At the HSE06 level, the (201̄) surface plane of monoclinic La₄N₂Se₂S [C2/m] (a half-occupied layer of S termination above La, from the bulk band edges) shows an ionization potential of 5.07 eV.
According to HSE06, the (100) surface plane of orthorhombic KPO₂F₂ [Pnma] (a half-occupied layer of F termination above K, from the bulk band edges) has an ionization potential of 8.29 eV.
According to HSE06, the (001) surface plane of monoclinic Ga₇BN₈ [Cm] (GaBN₂ termination above Ga₂N₂, from the bulk band edges) has an ionization potential of 6.61 eV.
According to r2SCAN+U, the (111) surface plane of double perovskite NiMnIn₂O₆ (3 O termination above O, from the bulk band edges) has an ionization potential of 6.62 eV.
According to HSE06, the (010) surface plane of triclinic Cs₄MnAs₂S₈ [P1̄] (Cs termination above 2 S, from the bulk band edges) has an ionization potential of 4.64 eV.
According to HSE06, the (0001) surface plane of β-Si₃N₄ (Si₃N₄ termination above Si₃N₄, from the bulk band edges) has an ionization potential of 6.72 eV.
According to r2SCAN, the (120) surface plane of orthorhombic Ga₂GeO₄ [Ama2] (a half-occupied layer of O termination above O and Ga, from the bulk band edges) has an ionization potential of 6.85 eV.
At the r2SCAN level, the (100) surface of Pb4Zr3TiO12 [I4mm] (ending in half a plane of Pb4O4 over Zr3TiO8, from the bulk band edges) shows an ionization potential of 5.63 eV.
According to r2SCAN, the (101) surface plane of tetragonal CuMgZnF₆ [P4₂nm] (F termination above Zn, F and F, from the bulk band edges) has an ionization potential of 6.78 eV.
At the r2SCAN+rVV10 level, the (100) surface of Ba2SrSb2 [P21/c] (ending in Sr over Sb, from the bulk band edges) shows an ionization potential of 3.64 eV.
At the r2SCAN+rVV10 level, the (001) surface of Ag2CdSiSe3S [Cm] (ending in half a plane of Ag over Se, from the bulk band edges) shows an ionization potential of 5.18 eV.
At the r2SCAN level, the (001) surface plane of monoclinic RbCuCl₃ [C2/c] (Cl termination above Cu, from the bulk band edges) shows an ionization potential of 7.42 eV.
At the HSE06 level, the (022̄1) surface plane of rhombohedral ZnP₂N₄ [R3̄] (P termination above N, P and ZnN₃, from the bulk band edges) shows an ionization potential of 7.23 eV.
According to r2SCAN, the (331) surface plane of cubic Nd₂Pt₂O₇ [Fd3̄m] (O termination above 2 Pt (out of NdPt₃), O and O, from the bulk band edges) (remark: 4f levels left out) has an ionization potential of 5.60 eV.
According to r2SCAN+rVV10, the (201̄) surface plane of monoclinic Cu₂In₂Te₃S [C2] (Cu termination above S, from the bulk band edges) has an ionization potential of 5.07 eV.
According to r2SCAN, the (001) surface plane of monoclinic CuMg₂V₂O₈ [P2₁/c] (O (out of VO) termination above O, V (out of VO) and Mg, from the bulk band edges) has an ionization potential of 7.98 eV.
According to HSE06, the (100) surface plane of cubic ordered In₀.₇₅Al₀.₂₅P [P4̄3m] (a half-occupied layer of In termination above 2 P, from the bulk band edges) has an ionization potential of 5.22 eV.
At the r2SCAN level, the (001) surface plane of orthorhombic Hf₂ZrN₄ [Cmcm] (a half-occupied layer of ZrN termination above N, from the bulk band edges) shows an ionization potential of 5.06 eV.
At the r2SCAN level, the (112̄0) surface plane of rhombohedral Y₆IrO₁₂ [R3̄] (Y termination above O, from the bulk band edges) shows an ionization potential of 4.12 eV.
According to HSE06, the (311̄) surface plane of monoclinic Ba₂LaMoO₆ [C2/m] (O termination above O and O, from the bulk band edges) has an ionization potential of 3.97 eV.
At the r2SCAN level, the (010) surface plane of orthorhombic LaGaOS₂ [Pbcm] (S termination above La, from the bulk band edges) shows an ionization potential of 6.02 eV.
At the r2SCAN level, the (112̄2) surface plane of trigonal Ba₃Ga₂ZrO₈ [P3̄m1] (Ga termination above BaO, from the bulk band edges) shows an ionization potential of 4.81 eV.
At the r2SCAN level, the (110) surface plane of tetragonal CdSiN₂ [I4̄2d] (N termination above CdSi, from the bulk band edges) shows an ionization potential of 5.94 eV.
According to HSE06, the (101) surface of Ba2OTe [P4/nmm] (ending in Te over Ba, from the bulk band edges) has an ionization potential of 5.17 eV.